| Formula | Symmetry | Case | Theory | Remark | Result |
|---|---|---|---|---|---|
| TiC | Fm-3m | vacancy-mediated Sb diffusion, on C's site, paired with a vacancy of C | r2SCAN | - | Bader charge of Sb (at the transition state) -0.25 e; magnetic moment of Sb (at the transition state) 0 μB; relaxation volume (at the transition state) 26.0 Å³; shortest Sb-C distance (at the transition state) 2.12 Å; shortest Sb-Ti distance (at the transition state) 2.44 Å |
| one extra Sb atom in carbon-doped silicon oxide (SiCOH) with a 1:3 methyl-to-Si ratio | - | charge +1, mean over cells' lowest sites | r2SCAN | the glass is a bond-switching model | Bader charge of Sb 1.08 e; net spin moment 0.0 μB |